{"compound": "splitting of adsorbed MoO2Br into adsorbed MoOBr and one oxygen adatom on the silicon-terminated (10-11) plane of hexagonal MoSi2", "method": "optB88-vdW//rev-vdW-DF2", "remark": "the same calculation in rev-vdW-DF2 missed its lab check; no saddle, as the path falls straight to the products", "activation energy along the proposed path, from the adsorbed reactant [eV]": 0.84}
{"compound": "α-cristobalite SiO2(101) with 2.4 OSiMe3 and 2.4 OH per nm²", "system": "C atom (in a molecule with no bond to the surface; bonded to H and 2 C) of intact adsorbed acetylacetone (enol), coverage 0.61 per nm²", "method": "r2SCAN ΔSCF on r2SCAN+rVV10 geometries", "remark": "its lab check passed, but had no case like this; one of several forms of this termination; at best metastable, as a reacted form is lower", "C 1s XPS peak position on a binding-energy scale zeroed at the adsorbate-free surface's vacuum level and calibrated with one measured line [eV]": 289.81}
{"compound": "non-crystalline In-Ga oxide of metal composition In:Ga = 3:1", "system": "O atom (neighbours In at 2.04 Å (which has 5 O), In at 2.13 Å (6 O), In at 2.14 Å (6 O), Ga at 2.34 Å (4 O); 2.54 Å from the defect) at an O vacancy holding two H (charge 0; as two H on metals; the missing O was bonded to 1 In and 2 Ga; nearest metals Ga at 1.9 Å, Ga at 2.0 Å, In at 2.3 Å, In at 3.2 Å and Ga at 3.2 Å)", "method": "LAK ΔSCF on r2SCAN geometries", "remark": "not checked against measurements; a learned potential made the glass", "ΔE_B(O 1s) with respect to the pristine-film O average [eV]": -0.14}
{"compound": "ReOCl3⁻(g) → ReOCl2(g) + Cl⁻(g)", "method": "ωB97M-V//ωB97X-D3(BJ)", "remark": "not checked against measurements", "ΔE of dissociation at 0 K [eV]": 2.23}
{"compound": "amorphous indium gallium zinc oxide with an atomic ratio of In:Ga:Zn = 4:2:3", "system": "In atom (with a share of the trapped electrons; neighbours O at 2.06, 2.11, 2.22 and 2.36 Å; nearest metal In at 2.72 Å; 3.79 Å from the defect) at interstitial H (charge -1; as a hydroxyl; nearest metals Zn at 2.4 Å, Ga at 2.5 Å, Zn at 3.0 Å, In at 3.2 Å and Ga at 3.3 Å)", "method": "LAK on r2SCAN geometries", "remark": "such values missed their lab check, which had only other elements; a learned potential made the glass; it may ionize in a larger cell; metals trap two of the electrons, and in HSE06 such forms are almost never as stable as charge +1; includes a lasting rearrangement of the glass", "¹¹⁵In C_Q [MHz]": -213, "electric-field-gradient (EFG) asymmetry η": 0.82}
{"compound": "ZnO, layered hexagonal, buckling suppressed by constraint, Cd dopant on 16.7% of cation sites", "system": "fully relaxed, single Zn40Cd8O48 SQS", "method": "r2SCAN+rVV10", "average Bader charge of Zn [e]": 1.31, "average Bader charge of Cd [e]": 1.24, "average Bader charge of O [e]": -1.29}
{"compound": "MoH2Cp adsorbed on Mo(110)", "method": "rev-vdW-DF2", "net adsorbate charge (Bader partitioning of the electron density) [e]": -0.54, "adsorption-induced work function change at a coverage of one adsorbate per 1.12 nm² [eV]": -0.52, "upper end of the adsorbate's harmonic vibrational spectrum [1/cm]": 3156}
{"compound": "Ti(OMe)4 adsorbed on amorphous HfO2 with 6.7 OH per nm²", "system": "coverage 0.84 per nm², intact", "method": "rev-vdW-DF2//r2SCAN+rVV10", "remark": "not checked against measurements; one small patch, and a learned potential made the glass; counts from the monomer, though the vapour can be largely dimers; a bond of the surface opens", "adsorption energy (negative if bound) [eV]": -1.98}
{"compound": "O interstitial in amorphous In-Ga-O (In:Ga = 1:2)", "system": "O_a–O_b peroxo species when q = 0, r(O_a–Ga) = 2.00 Å, r(O_a–In) = 2.27 Å, r(O_b–Ga) = 1.91, 2.02 Å", "method": "r2SCAN", "remark": "a learned potential made the glass; not checked against measurements, and a related check on crystals missed; a single hole may be bound too weakly; one site in one model", "(0/−1) charge transition level below the CBM [eV]": 1.21, "(−1/−2) charge transition level below the CBM [eV]": 0.98, "(0/−1) charge transition level above the VBM [eV]": 0.77, "(−1/−2) charge transition level above the VBM [eV]": 1.00}
{"compound": "reaction Ru(EtCp)(dmpd)* → Ru(dmpd)* + (EtCp)* on Ru(0001) precovered with 5.0 O per nm²", "system": "1.59 nm² cell, dmpd: 2,4-dimethylpentadienyl", "method": "harmonic transition-state theory on RPBE//rev-vdW-DF2", "remark": "the saddle is mainly another motion than the bond's breaking; may be too fast, as any rise to the separated fragments isn't counted; the reactant is unbound in this method, so this means little", "log10 of the rate constant of the forward reaction in s⁻¹ at 200 °C": -8.4, "log10 of the rate constant of the forward reaction in s⁻¹ at 300 °C": -4.6, "log10 of the rate constant of the forward reaction in s⁻¹ at 400 °C": -2.0}
{"compound": "alpha-phase Al2O3 with a clean exposed (0001) plane", "system": "ordered monolayer of the thiol C11H22S (R-SH → RS* + H*, R = undec-10-enyl, H* on a surface anion), surface density 3.41 molecules per nm², 2 in each cell", "method": "r2SCAN+rVV10 on rev-vdW-DF2 geometries", "remark": "not checked against measurements", "reaction energy per molecule relative to the uncoated surface and gas-phase molecules (negative = favorable) [eV]": -2.31}
{"compound": "AlClF* → AlF* + Cl* on the Al-terminated Al3Ti(110) surface", "method": "RPBE//rev-vdW-DF2", "energy barrier for the surface reaction from the adsorbed initial state [eV]": 0.45}
{"compound": "a free-standing (011) film of 8 cation layers cut from polar orthorhombic (Pca21) ZrO2", "system": "polar axis c, with 3 H2O taken up on each face and 1 × (H⁺ taken off on the positive face and H⁺ added on the negative face) per 38 Å² cell", "method": "r2SCAN+rVV10", "remark": "not checked against measurements", "mean cation q_Bader (cation layer 7 from the +P face) [e]": 2.68, "mean cation q_Bader (cation layer 8 from the +P face) [e]": 2.67}
{"compound": "a-InGaZnO4 at a low density of 4.75 g/cm³", "system": "Zn atom (bonded to 4 O; 3.11 Å from the defect) at an O vacancy holding one H (charge -1; as H on metal; the missing O was bonded to 2 In and 1 Ga; nearest metals Ga at 1.9 Å, In at 2.0 Å, In at 3.1 Å, Zn at 3.1 Å and In at 3.8 Å)", "method": "HSE06 on r2SCAN geometries", "remark": "such values missed their lab check; a learned potential made the glass; it may ionize in a larger cell; metals trap two of the electrons, and in HSE06 such forms are almost never as stable as charge +1; the sign means little, as η is near 1", "C_Q(⁶⁷Zn) [MHz]": 22.7}
{"compound": "AlN(0001) with 3/4 ML NH2 and 1/4 ML NH3 on the top-layer Al atoms", "system": "reaction N-H* + Hf(MeCp)2Me2 → N-Hf(MeCp)Me2* + MeCpH (Hf(MeCp)2Me2 = dimethylbis(methylcyclopentadienyl)hafnium), cell footprint 1.00 nm²", "method": "HSE06-D3(BJ)//r2SCAN+rVV10", "remark": "not checked against measurements; the polar slab has an unscreened field", "ΔE_r for forming the adsorbed products from the non-interacting reactants [eV]": -0.58, "ΔE_r for non-interacting reactants going to non-interacting products [eV]": -0.05, "gaseous product desorption energy [eV]": 0.53}
{"compound": "β-Si3N4(0001), surface coverage 6.0 NH2 nm⁻² and 6.0 NH nm⁻²", "system": "reaction N-SiCl3* + NH3 → N-SiCl2(NH2)* + HCl (co-reactant's ligand exchange; following N-H* + SiCl4 → N-SiCl3* + HCl; the grafted Si is bonded to one NH of the surface), cell cross-section 1.50 nm² parallel to the surface", "method": "transition-state theory on ωB97M-V//r2SCAN+rVV10 with a CCSD(T) cluster correction", "remark": "r2SCAN+rVV10 missed its lab check on barriers; the products lie above the transition state", "log₁₀ of the rate of crossing the barrier from the gas, per free site, in s⁻¹, at p = 1 Torr and T = 100 °C": -3.3, "log₁₀ of the rate of crossing the barrier from the gas, per free site, in s⁻¹, at p = 1 Torr and T = 200 °C": -2.3, "log₁₀ of the rate of crossing the barrier from the gas, per free site, in s⁻¹, at p = 1 Torr and T = 300 °C": -1.7, "log₁₀ of the rate of crossing the barrier from the gas, per free site, in s⁻¹, at p = 1 Torr and T = 400 °C": -1.2, "log10 of the surface reaction rate constant in s⁻¹, starting from the adsorbed state, at 100 °C": 5.9, "log10 of the surface reaction rate constant in s⁻¹, starting from the adsorbed state, at 200 °C": 7.4}
{"compound": "carbon-doped oxide (SiCOH) with one CH3 per Si (amorphous Si22C22O33H66 model)", "system": "reaction Si-O + HCl → Si-Cl + H-O of one molecule with one Si-O bond, at one 1.64 Å bond picked for a low transition state, with the attacked Si bonded to O at 1.62, O at 1.64, O at 1.65 and C at 1.84 Å, and the leaving O to 2 Si at an angle of 127° to the bond, with the molecule beside it, before it reacts", "method": "r2SCAN+rVV10", "remark": "the glass is a bond-switching model", "QTAIM charge of the attacked Si center [e]": 3.14, "net Bader charge on the departing O [e]": -1.63, "net Bader charge on the reacting molecule's Cl [e]": -0.41, "Bader charge q(H) of the transferred atom [e]": 0.38}
{"compound": "gaseous n-C6H14", "system": "name: hexane", "method": "binary-encounter-Bethe (BEB) theory on Hartree-Fock orbitals with an ωB97M-V threshold", "remark": "not checked against measurements", "incident electron energy at maximum ionization cross section [eV]": 75}
{"compound": "reaction Rh(Cp)* → Rh* + (Cp)* on Rh(111)", "method": "harmonic transition-state theory on optB88-vdW//rev-vdW-DF2", "remark": "the same calculation in rev-vdW-DF2 missed its lab check on barriers; DFT didn't follow the whole path", "log10 of the rate constant of the forward reaction in s⁻¹ at 200 °C": 4.1, "log10 of the rate constant of the forward reaction in s⁻¹ at 300 °C": 5.4, "log10 of the rate constant of the forward reaction in s⁻¹ at 400 °C": 6.3, "log10 of the site-normalized backward rate constant in s⁻¹ at unit coverages, 300 °C": 7.4}
{"compound": "wurtzite-type GaN with scandium substituted on 33.3% of the cation sites", "system": "fully relaxed, single Ga32Sc16N48 SQS", "method": "r2SCAN+rVV10", "remark": "not checked against measurements", "piezoelectric coupling coefficient k_t^2 [%]": 10.1}
{"compound": "gaseous Ag(PH3)", "system": "name: (phosphine)silver", "method": "ωB97X-D3(BJ)", "interatomic distance d(Ag-P) [Å]": 2.570}
{"compound": "gaseous VO2Cl⁻", "system": "doublet, anion of: chlorodioxovanadium", "method": "ωB97X-D3(BJ)", "Hirshfeld charge of the vanadium atom [e]": 0.34, "Hirshfeld partial charge on each oxygen atom [e]": -0.49, "Hirshfeld charge of the chlorine atom [e]": -0.36, "spin population (Hirshfeld) of the vanadium atom": 1.03, "per-atom O Hirshfeld spin population": -0.02, "spin population (Hirshfeld) of the chlorine atom": 0.01}
{"compound": "Sc,Ta-codoped polar orthorhombic Hf0.5Zr0.5O2 (Pca2₁) with 6.25% Sc and 6.25% Ta on the cation sites", "system": "fully relaxed, single Hf14Zr14Sc2Ta2O64 SQS", "method": "LDA", "remark": "not checked against measurements", "cell parameter a [Å]": 5.187, "b-axis lattice constant [Å]": 4.982, "c lattice parameter [Å]": 5.003}
{"compound": "H_S in free-standing monolayer 1T-ZrS2", "method": "HSE06", "remark": "a carrier spreads over the cell; such sites, shapes and spins missed their lab check", "M_tot (spin only, q = 0) [Bohr magnetons]": 1, "separation between the H atom and its closest neighbour, Zr, for q = 0 [Å]": 2.29, "q_Bader(H), charge state 0 [e]": -0.65}